Compound, Space group, Functional, Result
Mg2Pd3Zn3, #47, DFT (r2SCAN), interband ε2 at 0.5 eV 88; interband ε2 at 0.75 eV 36; interband ε2 at 1 eV 23; interband ε2 at 1.25 eV 12; interband ε2 at 1.5 eV 7.8; interband ε2 at 2 eV 5.0
La2AgZn4Al3, #115, DFT (r2SCAN), interband ε2 at 3 eV 12; interband ε2 at 5 eV 8.6
PtAuZn, #38, DFT (r2SCAN), interband ε2 at 3 eV 12; interband ε2 at 5 eV 6.7
Ba2NiRhZn6, R-3m, DFT (r2SCAN), interband ε2 at 3 eV 9.5; interband ε2 at 5 eV 5.4
SmNi2Ge2, I4/mmm, DFT (r2SCAN), interband ε2 at 0.5 eV 57; interband ε2 at 0.75 eV 30; interband ε2 at 1 eV 16; interband ε2 at 1.25 eV 12; interband ε2 at 1.5 eV 11; interband ε2 at 2 eV 8.7
Ca2GaSi3, #69, DFT (r2SCAN), interband ε2 at 3 eV 17; interband ε2 at 5 eV 8.3
titanium(II) telluride (TiTe), #187, DFT (r2SCAN), interband ε2 at 3 eV 16; interband ε2 at 5 eV 9.4
NaCu4Sb2, R-3m, DFT (r2SCAN), interband ε2 at 0.5 eV 8.4; interband ε2 at 0.75 eV 7.9; interband ε2 at 1 eV 6.8; interband ε2 at 1.25 eV 4.4; interband ε2 at 1.5 eV 7.9; interband ε2 at 2 eV 12
Y6PtSe2S3, #12, DFT (r2SCAN), interband ε2 at 3 eV 2.9; interband ε2 at 5 eV 6.1
Ba2Pt4Ga3Al, P-4m2, DFT (r2SCAN), interband ε2 at 3 eV 6.9; interband ε2 at 5 eV 5.5
LuRuGa2, #11, DFT (r2SCAN), interband ε2 at 3 eV 13; interband ε2 at 5 eV 9.5
DyNiIn, #189, DFT (r2SCAN), interband ε2 at 0.5 eV 37; interband ε2 at 0.75 eV 32; interband ε2 at 1 eV 33; interband ε2 at 1.25 eV 21; interband ε2 at 1.5 eV 19; interband ε2 at 2 eV 19
ZnSn4, #139, DFT (r2SCAN), interband ε2 at 0.5 eV 108; interband ε2 at 0.75 eV 80; interband ε2 at 1 eV 53; interband ε2 at 1.25 eV 31; interband ε2 at 1.5 eV 19; interband ε2 at 2 eV 9.3
γ-Cu5Zn8, -, DFT (r2SCAN), interband ε2 at 0.5 eV 20; interband ε2 at 0.75 eV 20; interband ε2 at 1 eV 31; interband ε2 at 1.25 eV 55; interband ε2 at 1.5 eV 67; interband ε2 at 2 eV 24
Mg2RuGa6, #164, DFT (r2SCAN), interband ε2 at 3 eV 22; interband ε2 at 5 eV 8.1
Hf4SiC2Sb, P-6m2, DFT (r2SCAN), interband ε2 at 3 eV 12; interband ε2 at 5 eV 9.0
SrRh2PdGa4, R-3m, DFT (r2SCAN), interband ε2 at 0.5 eV 46; interband ε2 at 0.75 eV 33; interband ε2 at 1 eV 38; interband ε2 at 1.25 eV 24; interband ε2 at 1.5 eV 21; interband ε2 at 2 eV 13
Pd15AgSn4, #123, DFT (r2SCAN), interband ε2 at 3 eV 11; interband ε2 at 5 eV 5.5
Nb2MnFe, #225, DFT (r2SCAN), interband ε2 at 3 eV 23; interband ε2 at 5 eV 16
Sc6GeSb2Se3, C2/m, DFT (r2SCAN), interband ε2 at 3 eV 10; interband ε2 at 5 eV 7.9
TiVMoZn, #99, DFT (r2SCAN), interband ε2 at 0.5 eV 67; interband ε2 at 0.75 eV 44; interband ε2 at 1 eV 36; interband ε2 at 1.25 eV 35; interband ε2 at 1.5 eV 32; interband ε2 at 2 eV 31
Mg4Al3, #191, DFT (r2SCAN), interband ε2 at 0.5 eV 150; interband ε2 at 0.75 eV 74; interband ε2 at 1 eV 60; interband ε2 at 1.25 eV 37; interband ε2 at 1.5 eV 24; interband ε2 at 2 eV 13
W3Mo5, #65, DFT (r2SCAN), interband ε2 at 0.5 eV 56; interband ε2 at 0.75 eV 33; interband ε2 at 1 eV 26; interband ε2 at 1.25 eV 21; interband ε2 at 1.5 eV 22; interband ε2 at 2 eV 26
CaSc3, #187, DFT (r2SCAN), interband ε2 at 0.5 eV 36; interband ε2 at 0.75 eV 40; interband ε2 at 1 eV 34; interband ε2 at 1.25 eV 27; interband ε2 at 1.5 eV 24; interband ε2 at 2 eV 18